Computed values

When an O atom (bonded to 1 In, 2 Ga and 1 Zn; to 1 In, 1 Ga and 1 Zn without the defect; 2.29 Å from the defect) at interstitial H (charge -1; as a hydroxyl; nearest metals Ga at 2.4 Å, Zn at 2.5 Å, Ga at 2.7 Å, In at 2.9 Å and Zn at 3.0 Å) in low-density amorphous InGaZnO₄ (5.53 g/cm³) is calculated with HSE06 on r²SCAN geometries (remark: such values missed their lab check; a learned potential made the glass; metals trap two of the electrons, and in HSE06 such forms are almost never as stable as charge +1; includes a lasting rearrangement of the glass), the ¹⁷O quadrupole coupling C_Q (eQV_zz/h) is -4.43 MHz.